formula, symmetry, functional, result
RuRhPt4Al6, I4/mmm, r2SCAN, density of states within about 0.4 eV of the Fermi level 0.261 states/eV per atom
BaPt4In, F-43m, PET-OMat-S (machine-learned potential), volume 20.3 Å³/atom